Calculated properties

At the scalar-relativistic Hartree-Fock level, an isolated pair of neutral Zr and Mo atoms (lowest electronic state found, spin-unrestricted) (remark: unlike r2SCAN's) shows a net number of unpaired electrons at 0.4 Å of 2, a net number of unpaired electrons at 0.6 Å of 2, a net number of unpaired electrons at 1.5 Å of 2 and a net number of unpaired electrons at 1.6 Å of 2.
According to r2SCAN with HSE06 band edges + a polaron self-interaction correction, the point defect In_Si in β-trisilicon tetranitride (remark: this method missed its lab check on levels) has a zero-phonon line for electron capture in charge state 0 of 4.73 eV, a Franck–Condon relaxation energy on electron trapping by the 0 charge state of 0.77 eV, an avg. phonon energy (e⁻ capture at q = 0) of 88 meV, a lower bound on the Huang–Rhys factor S for electron capture in charge state 0 of 8.8, a classical barrier height Eb for radiationless electron capture at defect charge 0 of 5.04 eV and a 300 K emission peak width (FWHM) for capture of a CBM electron by the 0 charge state of 0.64 eV.
At the HSE06 on r2SCAN geometries level, a Ga atom (neighbours O at 1.87, 1.87, 1.93, 1.96 and 2.09 Å; nearest metal Ga at 2.96 Å; 4.58 Å from the defect) at an O vacancy holding one H (charge 0; as H on metal; the missing O was bonded to 3 Ga; nearest metals Ga at 1.8 Å, Ga at 2.0 Å, Ga at 2.2 Å, Ga at 3.2 Å and Ga at 3.3 Å) in Ga₂O₃ (amorphous) (remark: a learned potential made the glass; this form is never the stable one in HSE06) shows a local s spin magnetization inside the PAW sphere of 0.002 electrons, an on-site p spin magnetisation within the PAW radius of 0.000 electrons and an atomic d spin population ρd within the PAW radius of 0.001 electrons.
According to rev-vdW-DF2, BH₂(ads) on Rh(211) (remark: this method missed its lab check) has a formation energy ΔEf with respect to gaseous BH₃ and H₂ of -2.59 eV.